ScY<sub>2</sub>Ca<sub>3</sub>Te<sub>6</sub> (C2/m); r2SCAN+rVV10; mean Bader basin volume (Ca) 14.5 Å³; mean Bader basin volume (Y) 17.1 Å³; mean Bader basin volume (Sc) 13.3 Å³; mean Bader basin volume (Te) 43.7 Å³
Sn2Se3S (Pmn21); r2SCAN+rVV10; mean Bader basin volume (Sn) 16.1 Å³; mean Bader basin volume (Se) 30.9 Å³; mean Bader basin volume (S) 28.7 Å³
Tl2Pu2TeSe6 (C2/m); r2SCAN+rVV10; mean Bader basin volume (Tl) 31.6 Å³; mean Bader basin volume (Pu) 21.8 Å³; mean Bader basin volume (Te) 22.4 Å³; mean Bader basin volume (Se) 34.6 Å³
BiAu<sub>2</sub>Pd<sub>3</sub> (P-3m1); DFT (r2SCAN); mean Bader basin volume (Pd) 16.2 Å³; mean Bader basin volume (Au) 18.6 Å³; mean Bader basin volume (Bi) 19.0 Å³
CrTa2SeS5 (Cm); r2SCAN+rVV10; mean Bader basin volume (Cr) 9.9 Å³; mean Bader basin volume (Ta) 12.4 Å³; mean Bader basin volume (Se) 25.2 Å³; mean Bader basin volume (S) 23.2 Å³
Sm3NiAlS7 (P6_3); DFT (r2SCAN); mean Bader basin volume (Sm) 17.5 Å³; mean Bader basin volume (Ni) 10.5 Å³; mean Bader basin volume (Al) 4.9 Å³; mean Bader basin volume (S) 26.6 Å³
C<sub>10</sub>H<sub>20</sub>N<sub>2</sub>O<sub>6</sub> (P2<sub>1</sub>/c); r2SCAN+rVV10; mean Bader basin volume (C) 7.0 Å³; mean Bader basin volume (H) 5.9 Å³; mean Bader basin volume (O) 16.8 Å³; mean Bader basin volume (N) 10.4 Å³
potassium tetraiodopalladate(II) (I4/mmm); r2SCAN+rVV10; mean Bader basin volume (K) 22.5 Å³; mean Bader basin volume (Pd) 25.5 Å³; mean Bader basin volume (I) 49.7 Å³
C<sub>4</sub>H<sub>6</sub>FeO<sub>6</sub> (P2<sub>1</sub>2<sub>1</sub>2<sub>1</sub>); r2SCAN+U+rVV10; mean Bader basin volume (Fe) 9.9 Å³; mean Bader basin volume (H) 3.9 Å³; mean Bader basin volume (C) 6.2 Å³; mean Bader basin volume (O) 15.4 Å³
Sc2RhZn3 (R-3m); DFT (r2SCAN); mean Bader basin volume (Sc) 11.9 Å³; mean Bader basin volume (Rh) 23.2 Å³; mean Bader basin volume (Zn) 16.8 Å³
C<sub>18</sub>H<sub>14</sub>N<sub>2</sub>O<sub>4</sub>Zn (C2/c); r2SCAN+rVV10; mean Bader basin volume (N) 13.6 Å³; mean Bader basin volume (H) 6.4 Å³; mean Bader basin volume (Zn) 10.9 Å³; mean Bader basin volume (C) 10.5 Å³; mean Bader basin volume (O) 16.8 Å³
AlY<sub>4</sub>Se<sub>2</sub> (Cmcm); r2SCAN+rVV10; mean Bader basin volume (Y) 19.6 Å³; mean Bader basin volume (Al) 42.3 Å³; mean Bader basin volume (Se) 31.2 Å³
Rh<sub>3</sub>LaBP (Cmcm); DFT (r2SCAN); mean Bader basin volume (La) 20.5 Å³; mean Bader basin volume (Rh) 18.1 Å³; mean Bader basin volume (B) 7.4 Å³; mean Bader basin volume (P) 15.7 Å³
NiSc<sub>2</sub>Si (Amm2); DFT (r2SCAN); mean Bader basin volume (Sc) 11.7 Å³; mean Bader basin volume (Ni) 22.2 Å³; mean Bader basin volume (Si) 24.2 Å³
RhAgTe<sub>4</sub> (P2/m); r2SCAN+rVV10; mean Bader basin volume (Ag) 20.4 Å³; mean Bader basin volume (Rh) 17.9 Å³; mean Bader basin volume (Te) 29.7 Å³
Ba3AlSn3 (C2/m); DFT (r2SCAN); mean Bader basin volume (Ba) 31.9 Å³; mean Bader basin volume (Al) 21.7 Å³; mean Bader basin volume (Sn) 44.9 Å³
K<sub>6</sub>Br<sub>2</sub>Cl<sub>3</sub>F (C2/m); r2SCAN+rVV10; mean Bader basin volume (K) 21.5 Å³; mean Bader basin volume (Br) 44.0 Å³; mean Bader basin volume (Cl) 39.1 Å³; mean Bader basin volume (F) 24.1 Å³
Ni14RhGa (Amm2); DFT (r2SCAN); mean Bader basin volume (Ni) 10.7 Å³; mean Bader basin volume (Rh) 14.3 Å³; mean Bader basin volume (Ga) 10.6 Å³
V<sub>2</sub>HfSr<sub>3</sub>O<sub>9</sub> (C2); r2SCAN+U; mean Bader basin volume (Sr) 15.8 Å³; mean Bader basin volume (Hf) 9.4 Å³; mean Bader basin volume (V) 6.7 Å³; mean Bader basin volume (O) 12.7 Å³
Ba<sub>6</sub>Ge<sub>2</sub>N (P2<sub>1</sub>/c); DFT (r2SCAN); mean Bader basin volume (Ba) 34.0 Å³; mean Bader basin volume (Ge) 54.6 Å³; mean Bader basin volume (N) 19.3 Å³
Co<sub>6</sub>MoTa (Pmm2); DFT (r2SCAN); mean Bader basin volume (Ta) 13.0 Å³; mean Bader basin volume (Mo) 13.7 Å³; mean Bader basin volume (Co) 11.7 Å³
RhMn<sub>2</sub>S<sub>4</sub> (C2/m); DFT (r2SCAN); mean Bader basin volume (Mn) 10.2 Å³; mean Bader basin volume (Rh) 14.1 Å³; mean Bader basin volume (S) 20.7 Å³
pentlandite-type Co<sub>9</sub>Se<sub>8</sub>; DFT (r2SCAN); mean Bader basin volume (Co) 11.9 Å³; mean Bader basin volume (Se) 21.9 Å³
AuIrBa<sub>4</sub> (C2/c); r2SCAN+rVV10; mean Bader basin volume (Ba) 43.4 Å³; mean Bader basin volume (Ir) 43.5 Å³; mean Bader basin volume (Au) 46.0 Å³